First-principles data

Formula & Case & Theory & Remark & Common logarithm of the rate constant of the back reaction in s⁻¹ per site, at 300 °C and unit coverages \\
\hline
reaction SiHC(CH3)(NCH3)2* → Me-amd* + SiH* on Ir(111) & Me-amd: N,N'-dimethylacetamidinate & harmonic transition-state theory on r²SCAN+rVV10//rev-vdW-DF2 & the same calculation in rev-vdW-DF2 missed its lab check on barriers; no saddle, as the path falls straight to the products; a reactant or product has no intact minimum & -5.9 \\
surface reaction Mo(PF$_2$)$_2$(PF$_3$)$_3$_ads → Mo(PF$_2$)(PF$_3$)$_3$_ads + PF$_2$_ads over Mo(110) & - & harmonic transition-state theory on RPBE//rev-vdW-DF2 & the path may not begin at the reactant's pose & 4.3 \\
elementary step CH$_3$OH* + F* → CH$_3$O* + HF* on Rh(111) & - & harmonic transition-state theory on RPBE//rev-vdW-DF2 & - & 10.6 \\
decomposition of adsorbed SiClI to adsorbed SiI and adsorbed Cl on the silicon-terminated (10$\bar{1}$1) face of hexagonal MoSi$_2$ & - & harmonic transition-state theory on RPBE//rev-vdW-DF2 & - & 6.7 \\
surface reaction TiBr$_4$* + SiH$_3$* ⟶ TiBr$_3$* + SiH$_3$Br* on the Si-terminated C54-TiSi$_2$(111) slab & - & harmonic transition-state theory on r²SCAN+rVV10//rev-vdW-DF2 & the same calculation in rev-vdW-DF2 missed its lab check on barriers; a pose with a barely broken bond is lower & 9.0 \\
surface reaction AlH$_3$I_ads + Cu_ads → AlH$_2$I_ads + CuH_ads on Al-terminated θ-CuAl$_2$(001) & - & harmonic transition-state theory on rev-vdW-DF2 & this method missed its lab check on barriers & 11.4 \\
reaction Ru(cyclo[C(CHCH3)CHCHCHCH])(dmpd)* → Ru(dmpd)* + cyclo[C(CHCH3)CHCHCHCH]* on Ru(10-11) & dmpd: 2,4-dimethylpentadienyl & harmonic transition-state theory on optB88-vdW//rev-vdW-DF2 & the same calculation in rev-vdW-DF2 missed its lab check on barriers; the barrier may be too low, as DFT didn't follow the whole path; the saddle is mainly another motion than the bond's breaking & 1.0 \\
*SiClOH → *OH + *SiCl on the Si-terminated (112) facet of tetragonal-phase WSi$_2$ & - & harmonic transition-state theory on optB88-vdW//rev-vdW-DF2 & the same calculation in rev-vdW-DF2 missed its lab check on barriers; a lower minimum than the products' lies just after the saddle & 7.3 \\
surface reaction TiF* + H* → Ti* + HF* on the Al-terminated Al$_3$Ti(110) surface & - & harmonic transition-state theory on RPBE//rev-vdW-DF2 & - & 11.1 \\